Simulation summary

rev-vdW-DF2 predicts that SiH2OC(CH3)(CHC(CH3)(O)) adsorbed on Ir(211) (remark: this method missed its lab check; a pose with a barely broken bond is lower; some starts fell apart, so it may be short-lived) has an E$_{f}$ (vs. CH$_{4}$(g), H$_{2}$O(g), SiH$_{4}$(g), H$_{2}$(g)) of 1.43 eV.
LAK on r2SCAN geometries gives a Ga atom (bonded to 5 O; 2.33 Å from the defect) at interstitial H (charge -1; as a hydroxyl; nearest metals Zn at 2.3 Å, Ga at 2.3 Å, In at 2.6 Å, Ga at 2.7 Å and Ga at 3.2 Å) in glassy InGaZnO$_{4}$ (remark: such values missed their lab check; a learned potential made the glass; it may ionize in a larger cell; metals trap two of the electrons, and in HSE06 such forms are almost never as stable as charge +1; includes a lasting rearrangement of the glass; the sign means little, as η is near 1) a ⁷¹Ga quadrupolar coupling constant C_Q of -15.7 MHz.